DFT results

- monoclinic C$_{13}$H$_{15}$NO$_4$S (space group P2$_1$): HSE calculated energy gap 4.44 eV
- cubic Rb$_4$SnS$_4$ (space group P$\bar{4}$3n): HSE calculated energy gap 3.67 eV
- monoclinic C$_7$H$_9$N$_3$S (space group P2$_1$/c): HSE calculated energy gap 4.34 eV
- BiSc2NpO8 (space group Cmmm): r²SCAN calculated energy gap 0.35 eV